We ran hybrid DFT (HSE06) on Al2ZrO5 (space group Cmcm, no. 63) and found that its calculated smallest direct gap is 3.75 eV and its bandgap calculated with spin–orbit coupling (SOC) is 3.45 eV.

We ran DFT (r2SCAN) on TbFe2SiC (space group C2/c, no. 15) (remark: 4f moments left out) and found that its net magnetization is 0.0 μB/atom.

We ran r2SCAN+rVV10 on TiO(CO3) (space group P2_1/c, no. 14) and found that its cell volume per atom is 11 A^3/atom.

We ran r2SCAN+U+rVV10 on TiTaF7 (space group C2/m, no. 12) and found that its cell volume per atom is 13 A^3/atom.

We ran DFT (r2SCAN) on CaMo4Au2 (space group R-3m, no. 166) and found that its net magnetization is 0.0 μB/atom.

We ran DFT (r2SCAN) on Ba2GeO3 (space group Pnma, no. 62) and found that its ρ_calc is 5.65 g/cm^3, its formation energy ΔE_cp relative to the most competing phases is 0 meV per atom and its cohesive energy of the solid is 5.27 eV per atom.

When BaV2OTe2 (space group P4/mmm, no. 123) is calculated with hybrid DFT (HSE06), the calculated smallest direct gap is 0.88 eV.

When Sr2O2(O2) (space group C2/m, no. 12) is calculated with DFT (r2SCAN), the net magnetization is 0.0 μB/atom.

We ran DFT (r2SCAN) on Mn2Pd3S6 (space group Pmma, no. 51) and found that its cell volume per atom is 21 A^3/atom.

When NiBBi (space group Pc, no. 7) is calculated with r2SCAN+rVV10, the ρ_calc is 9.22 g/cm^3, the formation energy ΔE_cp relative to the most competing phases is 80 meV per atom, the cohesive energy of the solid is 4.68 eV per atom and the electronic density of states at the Fermi level N(E_F) is 0.32 per eV per atom.

We ran hybrid DFT (HSE06) on YCrS3 (space group R3c, no. 161) and found that its calculated smallest direct gap is 1.48 eV.

When NiPd3S (space group R-3c, no. 167) is calculated with DFT (r2SCAN), the shear modulus G is 39 GPa and the tensile modulus is 107 GPa.

When PdCrSe3 (space group P-1, no. 2) is calculated with r2SCAN+rVV10 (remark: the magnetic order is undecided), the net magnetization is 0.0 μB/atom.

When Sr3BiO5 (space group Cc, no. 9) is calculated with DFT (r2SCAN), the formation energy from the elements is -2.4 eV per atom.

When CdI2Cl3 (space group P-1) is calculated with r2SCAN+rVV10, the cell volume per atom is 32 A^3/atom.

We ran DFT (r2SCAN) on KTlBiF6 (space group P2_1/c, no. 14) and found that its shear modulus G is 17 GPa and its tensile modulus is 45 GPa.